| Crystal | Space group | Case | Functional | Remark | Result |
|---|---|---|---|---|---|
| Ta2Ru | P4/mmm | (110) surface, 6.7 Å film | r2SCAN+D3(BJ) | - | work function 4.57 eV |
| tetragonal WPt6Au | P4/mmm | point defect Pd_Au, 1 in every 4 substituted | HSE06 | - | substitution energy -0.25 eV |
| cubic GdHg(110) surface | Pm-3m | t_film = 10.4 Å | HSE06 | - | work function 3.45 eV |
| tetragonal Ca5RhPd4 | P4/mmm | - | r2SCAN | - | lattice constant a 3.541 Å; lattice constant c 16.76 Å; density 5.763 g/cm³; mean distance to the nearest neighbour 3.006 Å; shortest distance between two atoms 2.976 Å |
| monoclinic Y4RhNi(001) surface | C2/c | t_film = 10.1 Å | HSE06 | - | density of states within about 0.2 eV of the Fermi level 0.664 states/eV per atom |
| cubic MnFeSi2 | Fm-3m | - | r2SCAN | - | lattice constant a 5.488 Å |
| wolframite-type iron(II) molybdate(001) surface | - | t_film = 7.3 Å | PBEsol | - | surface energy 0.95 J/m² |
| monoclinic YScTi2O7 | C2 | - | LAK | doubtful: it includes the strain energy of another functional's geometry | formation energy -3.65 eV per atom |
| tetragonal Co4PdAl5(101) surface | P4/mmm | t_film = 5.5 Å | HSE06 | - | work function 4.18 eV |
| trigonal MgRh3In2(11-20) surface | P-3m1 | t_film = 8.9 Å | HSE06 | doubtful: it includes the strain energy of another functional's geometry | surface energy 1.64 J/m² |
| cubic CuPtSb(110) surface | F-43m | t_film = 8.6 Å | PET-OMAD-S (machine-learned potential) | - | surface energy 0.99 J/m² |
| Rb3AuSn4 | Pmmn | (100) surface, 10.6 Å film | MGGAC | - | electron affinity 2.86 eV |
| orthorhombic LiLaGe2(001) surface | Pnma | t_film = 16.2 Å | MACE-MPA-0 (machine-learned potential) | - | surface energy 0.91 J/m² |
| orthorhombic MgRh3B | Amm2 | point defect Mg_Rh[0] (14-fold site), 30-atom cell, μi = μi(pure element) | MS-PBEl | doubtful: it includes the strain energy of another functional's geometry | formation energy 0.83 eV |
| MgRhCu2 | P4/mmm | neutral Mg vacancy, 32-atom cell, from the pure elements | HSE06 | doubtful: it includes the strain energy of another functional's geometry | formation energy 2.88 eV |
| tetragonal PdTeI | P42/mmc | point defect Br_Te, 1 in every 8 substituted | r2SCAN+SOC | - | density of states within about 0.4 eV of the Fermi level 0.451 states/eV per atom |
| orthorhombic Mn6FeCo5(001) surface | Immm | t_film = 17.8 Å | PBEsol | - | density of states within about 0.2 eV of the Fermi level 1.012 states/eV per atom; spin polarisation near the Fermi level 55.22 %; largest spin moment on one atom 3.119 μB |
| monoclinic W3GaAl3Ge2(001) surface | C2 | t_film = 20.0 Å | r2SCAN+SOC | doubtful: it includes the strain energy of another functional's geometry | surface energy 2.05 J/m² |
| orthorhombic Mg4SeTe3 | Amm2 | - | HSE06 | - | formation energy -1.11 eV per atom |
| TaNbIr4 | P1 | - | PET-OMat-S (machine-learned potential) | - | energy of mixing from TaIr2 and NbIr2 in the C2/m structure -0.291 meV/atom |
| monoclinic HfSbTe4 | C2/m | - | rVV10 | - | lowest optical phonon at the zone centre (negative if imaginary) 34.18 cm⁻¹ |
| tetragonal Ti2PdAl8 | P4/mmm | point defect Ti_Pd[0], 44-atom cell, μi = μi(pure element) | r2SCAN+rVV10 | doubtful: it includes the strain energy of another functional's geometry | formation energy 2.92 eV |
| orthorhombic HfTi2SiO8(100) surface | Cmm2 | t_film = 9.6 Å | PBEsol | - | surface energy 0.93 J/m² |
| hexagonal Nb4InGaC2 | P-6m2 | point defect V_C[0], 32 atoms per supercell | r2SCAN | - | mean outward shift of the defect site's first shell of neighbours -0.024 Å; largest shift of a host atom 0.048 Å |